zirconium mononitride in Fm-3m, Sc dissolved, element-rich limits at μi = μi(pure element) or where a vacancy formation energy reaches zero, other compounds neglected / RPBE on r2SCAN geometries (remark: the same calculation in r2SCAN missed its lab check) / equilibrium activation energy of diffusion by Zr vacancies, from its most stable site (Zr-rich) 6.10 eV / equilibrium activation energy of diffusion by Zr vacancies, from its most stable site (N-rich) 4.13 eV
clean (0001) surface of ruthenium, surface Ru atom (bonded to H and 9 Ru; level with the adsorbate-free surface's top heavy atom; one of 3 alike) beside intact adsorbed Hf(OtBu)4, surface coverage 0.63 nm⁻² / PBEsol ΔSCF on r2SCAN+rVV10 geometries (remark: its lab check passed, but had no case like this) / core-level Ru 3d5/2 binding energy (from the Fermi level, calibrated to one measured line) 279.66 eV / core-level Ru 3d5/2 binding-energy shift (relative to the substrate's own line) -0.33 eV
cubic Y2O3 in Ia-3, vacancy of Y next to interstitial H, charge -1, spin 1/2, on the Y site with 6 O at a mean 2.28 Å, about C1 symmetry, nucleus: O with 3 Y at 2.15 to 2.19 Å, 3.25 Å from the atom with the most spin, mean of 2 alike / r2SCAN on HSE06 geometries (remark: this charge is never the stable one; in a test radical the isotropic part was over 25% off the all-electron value) / isotropic ¹⁷O hyperfine coupling a -5.49 MHz / axial ¹⁷O hyperfine coupling b (A∥ = a + 2b) -6.02 MHz
boron nitride in F-43m, defect pair of C substituting for N and a H interstitial defect (C_{N}–Hᵢ), charge -1, spin 1/2, about Cs symmetry, nucleus: C with 4 B at 1.52 to 1.56 Å, part of the defect, 1.52 Å from the atom with the most spin / DD-PBE0 on HSE06 geometries (remark: this charge is never the stable one) / isotropic ¹³C hyperfine coupling a -13.1 MHz / axial ¹³C hyperfine coupling b (A∥ = a + 2b) 3.06 MHz / net spin on the atom (in its Voronoi cell) 0.013 electrons
α-cristobalite SiO2(101) with 4.9 single silanols per nm², reaction O-GaEt2* + NH2 → O-GaEt(CH2CH2)* + NH3 (hydrogen abstraction by a radical; following O-H* + GaEt3 → O-GaEt2* + C2H6; the grafted Ga is bonded to one O and one OH of the surface), 1.63 nm² cell / r2SCAN+rVV10 / N-H distance at the transition state (a bond that the reaction forms) 1.52 Å / C-H distance at the transition state (a bond that the reaction breaks) 1.20 Å / lower bound on the transition state's imaginary frequency 389 cm-1
dissociation of adsorbed CH₂C(O)CHC(CH)O into adsorbed CHC(O)CHC(CH)O and H on Ir(100) / optB88-vdW//rev-vdW-DF2 (remark: not checked against measurements) / reaction energy (each species adsorbed separately) -0.04 eV
platinum silicide in Pnma, structure type MnP, b < a < c, shear plane (010), shear direction [001], all other σij = 0 / r2SCAN meta-GGA (remark: in r2SCAN the structure is unstable, or nearly so, even before it's strained) / true shear stress (at 1.4% shear strain) 1.32 GPa / true shear stress (at 3.5% shear strain) 3.26 GPa / true shear stress (at 7% shear strain) 6.21 GPa / true shear stress (at 10.5% shear strain) 8.60 GPa / true shear stress (at 14% shear strain) 9.92 GPa / true shear stress (at 17.5% shear strain) 10.1 GPa
zinc-blende InP in F-43m, interstitial Ni, charge +1, 1 unpaired electron, no free-carrier scattering, 1e20 defects/cm³, 300 K, relaxation-time approximation / PBEsol (partly with r2SCAN force constants) + T-matrix and Boltzmann transport (remark: the same calculation in r2SCAN missed its lab check on dopants that give free carriers; the defect's scattering is probably a little low; leaves out scattering by the defect's spin or reorientation; from a small supercell, whose images affect the defect strongly; sensitive to a small gap between the defect's levels) / phonon frequency (below which 50% of the heat is carried) 0.95 THz / phonon mean free path (below which 50% of the heat is carried) 460 nm
(111) face of bare nickel, ordered monolayer of the phosphonic acid C10H6F17O3P (R-PO(OH)2 → RPO3H* + ½ H2, R = 1H,1H,2H,2H-perfluorodecyl), molecules packed at 2.4 per nm², 1 to a cell / optB88-vdW on rev-vdW-DF2 geometries (remark: not checked against measurements; uncertain by about 0.2 μB) / change in the ferromagnetic slab's spin moment on coating 0.2 μB per molecule
In3AlAs4 in P-43m, Rh on In's site, an ordered alloy / r2SCAN+rVV10 / Bader charge of the Rh atom (defect charge +2) -0.04 e / Bader charge of the Rh atom (defect charge +1) -0.02 e
SH/H-terminated Ge(100)-(2×1) (one of each per dimer, all SH on the same side of the dimer row), C atom (in C2H6In; bonded to 3 H and In; one of 2 alike) of the adsorbed product of the step S-H* + InMe3 → S-InMe2* + CH4, surface coverage 0.78 nm⁻² / HSE06 ΔSCF on r2SCAN+rVV10 geometries (remark: not checked against measurements; the product may have lower forms) / core-level C 1s binding-energy shift (relative to C bonded to 3 H and In in gaseous InMe3) -0.80 eV
polar orthorhombic (Pca21) HfO2 with Gd on 6.25% of the cation sites and F on 3.12% of the anion sites, stress-free, one quasi-random Hf30Gd2O62F2 cell, lowest unconstrained path found for polarization reversal in 32 formula units / r2SCAN+rVV10 (remark: not checked against measurements) / switching barrier 56.2 meV per formula unit